CdZnPF (space group P6̄m2) by revPBE => electronic density of states near the Fermi level (within about 0.2 eV) 0.065 states/eV per atom
rock-salt HfN (001) (space group Fm3̄m), t_film = 6.8 Å by DFT-LDA => electronic density of states near the Fermi level (within about 0.2 eV) 0.337 states/eV per atom
Cu₂NiSn (100) (space group Pmmn), t_film = 6.4 Å by PW91 => electronic density of states near the Fermi level (within about 0.2 eV) 0.544 states/eV per atom
MnFeGaAs (001) (space group P2₁), t_film = 14.1 Å by DFT (PBEsol) => electronic density of states near the Fermi level (within about 0.2 eV) 0.791 states/eV per atom, spin polarisation near the Fermi level -30.87 %, maximum local spin moment 2.630 μ_B
TiW₃ (space group C2/m) by DFT-LDA => electronic density of states near the Fermi level (within about 0.2 eV) 0.690 states/eV per atom
fcc Ni (111), t_film = 12.2 Å by DFT-LDA => electronic density of states near the Fermi level (within about 0.2 eV) 1.888 states/eV per atom, spin polarisation near the Fermi level -80.95 %, maximum local spin moment 0.653 μ_B
LaIn3 (space group Pm-3m), (111) surface, 11.1 Å film by DFT (PBE) => electronic density of states near the Fermi level (within about 0.2 eV) 0.632 states/eV per atom
CoPdGe₂ (001) (space group P2₁), t_film = 9.7 Å by DFT (PBEsol) => electronic density of states near the Fermi level (within about 0.2 eV) 0.481 states/eV per atom
Nb₂AsP (010) (space group Imm2), t_film = 6.8 Å by optB88-vdW => electronic density of states near the Fermi level (within about 0.2 eV) 0.657 states/eV per atom
LiTiO₂ (space group P4/mmm) by DFT (PBEsol) => electronic density of states near the Fermi level (within about 0.2 eV) 0.271 states/eV per atom, average vF 5.702 10⁵ m/s
MoGaSi (0001) (space group P3₂12), t_film = 6.6 Å by DFT (PBE) => electronic density of states near the Fermi level (within about 0.2 eV) 0.823 states/eV per atom
TiWCP (112̄0) (space group R3m), t_film = 7.8 Å by DFT (PBEsol) => electronic density of states near the Fermi level (within about 0.2 eV) 0.585 states/eV per atom